rhombohedral AlRb2Te3O12 [R-3m] / r2SCAN meta-GGA / volume: 14.0 Å³/atom
tetragonal CaSr2AsCl3 [P4/mmm] / r2SCAN+rVV10 / field gradient Vzz (Sr): -9.91 ×10²¹ V/m² / field gradient's asymmetry (Sr): 0.23 / quadrupole coupling size (Sr): 73.1 MHz / highest NQR line (Sr): 12.1 MHz / field gradient Vzz (Ca): -5.62 ×10²¹ V/m² / field gradient's asymmetry (Ca): 0.00
tetragonal SnBaK2Te4 [I-42m] / r2SCAN meta-GGA / r2SCAN gap without the coupling: 1.14 eV
ZnSn(SO4)3 [R3c] / r2SCAN shifted to the HSE06 gap / onset of direct absorption at 1 per μm: 5.00 eV / calculated onset above band gap: 0.42 eV / onset of direct absorption at 10 per μm: 7.27 eV / direct absorption at 589 nm: 0.00 per μm / efficiency of an ideal solar cell 0.5 μm thick by direct absorption: 0.0 %